At the vdW-DF3-opt2 level, Br1 O1 Ti1 (#59) shows a spin moment of Ti of 0.00 μB. At the r²SCANh level, half-Heusler TiCoSn shows a spin moment of Ti of 0.36 μB and a spin moment of Co of 1.74 μB. At the BEEF-vdW level, spinel LiTi2O4 shows a spin moment of Ti of 0.00 μB. According to BEEF-vdW, C14 TiCr2 (#194) has a spin moment of Ti of 0.00 μB and a spin moment of Cr of 0.00 μB. According to BLYP, β-Ti3Au (#223) has a spin moment of Ti of 0.00 μB. At the r²SCANh level, A15 Ti3Ir shows a spin moment of Ti of 0.33 μB. According to vdW-DF2, B2 TiNi (#221) has a spin moment of Ti of 0.00 μB and a spin moment of Ni of 0.00 μB. At the OFR2 level, Ge3 Ti5 (#193) shows a spin moment of Ti of 0.00 μB. According to B3LYP, Fe1 Ti1 (#221) has a spin moment of Ti of 0.00 μB and a spin moment of Fe of 0.00 μB. According to r²SCAN0, B2 TiCo (#221) has a spin moment of Ti of 0.56 μB and a spin moment of Co of 1.91 μB.